Computed values

gaseous AlCl2(NCO) (name: dichloro(isocyanato)aluminium) was studied in binary-encounter-Bethe (BEB) theory on Hartree-Fock orbitals with an ωB97M-V threshold (remark: not checked against measurements), where its electron-impact total ionization cross section (TICS) at 12 eV equals 0.0461 Å², its electron-impact total ionization cross section (TICS) at 15 eV equals 0.921 Å², its electron-impact total ionization cross section (TICS) at 20 eV equals 3.55 Å², its electron-impact total ionization cross section (TICS) at 30 eV equals 7.55 Å², its electron-impact total ionization cross section (TICS) at 50 eV equals 11.1 Å² and its electron-impact total ionization cross section (TICS) at 70 eV equals 11.9 Å². gaseous AlH2(NH2) (name: amidodihydridoaluminium) was studied in binary-encounter-Bethe (BEB) theory on Hartree-Fock orbitals with an ωB97M-V threshold (remark: not checked against measurements), where its electron-impact total ionization cross section (TICS) at 12 eV equals 0.287 Å², its electron-impact total ionization cross section (TICS) at 15 eV equals 1.20 Å², its electron-impact total ionization cross section (TICS) at 20 eV equals 2.80 Å², its electron-impact total ionization cross section (TICS) at 30 eV equals 4.88 Å², its electron-impact total ionization cross section (TICS) at 50 eV equals 6.30 Å² and its electron-impact total ionization cross section (TICS) at 70 eV equals 6.46 Å². gaseous SeF3 (name: selenium trifluoride) was studied in binary-encounter-Bethe (BEB) theory on Hartree-Fock orbitals with an ωB97M-V threshold (remark: not checked against measurements), where its electron-impact total ionization cross section (TICS) at 12 eV equals 0.0315 Å², its electron-impact total ionization cross section (TICS) at 15 eV equals 0.178 Å², its electron-impact total ionization cross section (TICS) at 20 eV equals 0.747 Å², its electron-impact total ionization cross section (TICS) at 30 eV equals 2.52 Å², its electron-impact total ionization cross section (TICS) at 50 eV equals 4.55 Å² and its electron-impact total ionization cross section (TICS) at 70 eV equals 5.42 Å². Within binary-encounter-Bethe (BEB) theory on Hartree-Fock orbitals with an ωB97M-V threshold, gaseous NFBr2 (name: dibromofluoroamine) (remark: not checked against measurements) is found to have an electron-impact total ionization cross section (TICS) at 12 eV of 0.227 Å², an electron-impact total ionization cross section (TICS) at 15 eV of 1.41 Å², an electron-impact total ionization cross section (TICS) at 20 eV of 3.55 Å², an electron-impact total ionization cross section (TICS) at 30 eV of 6.58 Å², an electron-impact total ionization cross section (TICS) at 50 eV of 9.16 Å² and an electron-impact total ionization cross section (TICS) at 70 eV of 9.76 Å².